| Compound | Space group | Method | Result |
|---|---|---|---|
| In$_{4}$Au$_{15}$Ag | P4/mmm, no. 123 | DFT-r2SCAN | Ag–Au nearest-neighbor distance 2.91 Å; shortest Au–Au distance 2.91 Å; Au–In nearest-neighbor distance 2.93 Å |
| PdSr$_{2}$Br | P2$_{1}$/m, no. 11 | r2SCAN+rVV10 | average Bader volume of Sr 21.9 Å³; average Bader volume of Pd 37.3 Å³; average Bader volume of Br 40.2 Å³ |
| C12H18BrN4O3Re | P-1 | DFT-HSE06 | calculated minimum direct band gap 4.86 eV; calculated E$_{gap}$ with SO coupling 4.75 eV; calculated min. direct gap (incl. SOC) 4.76 eV |
| Zn2I3Br | Pmm2 | r2SCAN+rVV10 | in-plane m$_{e}$* 0.27 mₑ; electron effective mass m$_{n}$* (density of states) 0.28 mₑ; conduction band effective density of states N$_{c}$ at 300 K 3.7e+18 cm^-3; energy of the next conduction band above the lowest one 0.99 eV; effective mass (holes) 1.1 mₑ; effective hole mass in the layer plane 0.77 mₑ |
| Ga$_{4}$Cu$_{2}$PdCa | R-3m, no. 166 | DFT-r2SCAN | Pd quadrupolar coupling constant C$_{Q}$ (absolute value) 45.0 MHz; maximum palladium nuclear quadrupole resonance (NQR) frequency 13.5 MHz; electric field gradient (EFG) V$_{zz}$ at copper nuclei 0.22 ×10²¹ V/m²; η$_{Q}$(Cu) 0.00; Cu quadrupolar coupling constant C$_{Q}$ (absolute value) 1.18 MHz; maximum copper nuclear quadrupole resonance (NQR) frequency 0.592 MHz |
| AlFeRh$_{2}$ | Fm-3m, no. 225 | DFT-r2SCAN | mean atomic volume 13.3 Å³/atom |
| IrFeYO$_{6}$ | P-31c, no. 163 | r2SCAN+U | electric field gradient (EFG) V$_{zz}$ at yttrium nuclei 6.12 ×10²¹ V/m²; η$_{Q}$(Y) 0.00; electric field gradient (EFG) V$_{zz}$ at iron nuclei 1.80 ×10²¹ V/m²; η$_{Q}$(Fe) 0.00; electric field gradient (EFG) V$_{zz}$ at oxygen nuclei 9.16 ×10²¹ V/m²; η$_{Q}$(O) 0.45 |
| ordered MoAs$_{0.5}$P$_{1.5}$ | Cm, no. 8 | DFT-r2SCAN | electric field gradient (EFG) V$_{zz}$ at arsenic nuclei -11.9 ×10²¹ V/m²; η$_{Q}$(As) 0.49; As quadrupolar coupling constant C$_{Q}$ (absolute value) 89.5 MHz; maximum arsenic nuclear quadrupole resonance (NQR) frequency 46.5 MHz |
| Cs2LiEuCl6 | Fm-3m | r2SCAN+rVV10 | occupation n_5p per Cs atom 6.0; barycentre of the filled part of the Cs 5p band referenced to the valence band edge E$_{v}$ -5.93 eV; occupation n_5d per Eu atom 1.8; occupation n_4f per Eu atom 6.3; barycentre of the filled part of the Eu 4f band referenced to the valence band edge E$_{v}$ -1.00 eV; occupation n_3p per Cl atom 5.6 |
| MoW$_{3}$Se$_{4}$S$_{4}$ | P3m1, no. 156 | r2SCAN+rVV10 | m$_{h}$* (ab plane) 0.75 mₑ; m*$_{h}$,∥c 2.6 mₑ |
| Ac$_{2}$SeF$_{4}$ | R-3m, no. 166 | DFT-r2SCAN | occupation n_6d per Ac atom 1.1; barycentre of the filled part of the Ac 6d band referenced to the valence band edge E$_{v}$ -3.93 eV; occupation n_5f per Ac atom 0.4; barycentre of the filled part of the Ac 5f band referenced to the valence band edge E$_{v}$ -3.76 eV; occupation n_4p per Se atom 4.6; barycentre of the filled part of the Se 4p band referenced to the valence band edge E$_{v}$ -0.78 eV |
| Pt$_{5}$Ca$_{2}$Si$_{2}$ | P4/mmm, no. 123 | DFT-r2SCAN | DOS at E$_{F}$ 0.33 per eV per atom |
| Sr$_{2}$B$_{5}$O$_{9}$(OH)·H$_{2}$O | P1, no. 1 | DFT-r2SCAN | H–O nearest-neighbor distance 0.96 Å; B–O nearest-neighbor distance 1.36 Å; Sr–O nearest-neighbor distance 2.50 Å |
| Lu$_{5}$Ge$_{3}$ | P6$_{3}$/mcm, no. 193 | DFT-r2SCAN | L* (CIELAB colour) 75; CIE a* 1; b* 1; CIELAB chroma 1 |
| TaRb$_{2}$Te$_{3}$ | P-1, no. 2 | r2SCAN+rVV10 | mean atomic volume 41.4 Å³/atom |
| Ag$_{2}$Ba$_{2}$TeSeF$_{2}$ | P4mm, no. 99 | DFT-r2SCAN | calculated minimum direct band gap 1.80 eV; calculated E$_{gap}$ with SO coupling 1.64 eV |